[GGA-PBEsol] AlCsS₂ (space group No. 227): ΔHf = -1.07 eV/atom
[LAK] Co₃Fe₂Ni₃ (space group No. 99) (remark: doubtful: it includes the strain energy of another functional's geometry): ΔHf = -0.03 eV/atom
[rSCAN] WMoS4, sheet: ΔHf = -0.98 eV/atom
[r2SCAN+SOC] NbScSe₄ (space group No. 187) (remark: doubtful: it includes the strain energy of another functional's geometry): ΔHf = -1.04 eV/atom
[PBE+U] Cu₂F₇KMn (space group No. 12): ΔHf = -2.37 eV/atom
[MACE-MPA-0 (machine-learned potential)] InGa2AlAs4 (space group Cm): ΔHf = -0.34 eV/atom
[LDA] F₄H₄NSc (space group No. 140): ΔHf = -2.38 eV/atom [experimental value: F4H4NSc (phase not stated): formation enthalpy -2163 kJ/mol (298 K)]
[GGA-PBE] InPPt₅ (space group No. 123): ΔHf = -0.44 eV/atom
[PBE+D4] Ba2Cu2PSb (space group P-6m2) (remark: doubtful: it includes the strain energy of another functional's geometry): ΔHf = -0.61 eV/atom
[GGA-PBEsol] HfS₈Ti₂Zr (space group No. 25): ΔHf = -1.33 eV/atom
[GGA-PBE] TaTiW (space group No. 74) (remark: doubtful: it includes the strain energy of another functional's geometry): ΔHf = 0.00 eV/atom
[GGA-PBE] Ag₃Mn₁₀Pd (space group No. 194): ΔHf = 0.50 eV/atom
[r²SCAN] AsNb₃P₂ (space group No. 9): ΔHf = -0.99 eV/atom
[vdW-DF-cx] beta-AlGaO₃ (space group No. 12) (remark: doubtful: it includes the strain energy of another functional's geometry): ΔHf = -2.59 eV/atom
[AM05] MgPbS₂ (space group No. 166): ΔHf = -0.88 eV/atom
[GGA-PBE] O₈Ru₃W (space group No. 65): ΔHf = -1.32 eV/atom